Computed values

1. gas-phase dissociation La(CF3)2⁺ (rearranged) → La(CF3)⁺ (rearranged) + CF3: ωB97M-V//ωB97X-D3(BJ) (remark: not checked against measurements) dissociation energy at 0 K 2.96 eV
2. Br⁻ + CH dissociation channel of isolated CHBr⁻: ωB97M-V//ωB97X-D3(BJ) (remark: not checked against measurements) dissociation energy at 0 K 1.50 eV